Simulation summary

With DFT (LDA), we obtain for TiCoGe (space group P-62m) a density of states within about 0.2 eV of the Fermi level of 0.838 states/eV per atom and a largest spin moment on one atom of 0.000 μB.